DFT results

formula, space group, functional, average distance between Si and its 3 nearest neighbours [Å], average distance between Pb and its 3 nearest neighbours [Å]
GePbSi₂C₃Sn, "Cm, #8", GGA-PBEsol, 1.950, 2.332